Simulation summary

Formula  Space group  Case  Theory  Remark  Result
Ta3B4  Immm  Se substituting for B (9-fold site), 1 in 20  DFT-HSE06  doubtful: it includes the strain energy of another functional's geometry  substitution energy 6.4 eV
Pb4MgTe3Se2  I4mm  -  GW (G₀W₀@r2SCAN)  -  computed band gap 1.2 eV
Fr2NaAlCl6  Fm-3m  -  DFT-r2SCAN  -  mean electron mass 0.44 m_e
Ag7 Cu2 In3  Pm, no. 6  -  DFT (LDA)  -  density of states within about 0.4 eV of the Fermi level 0.293 states/eV per atom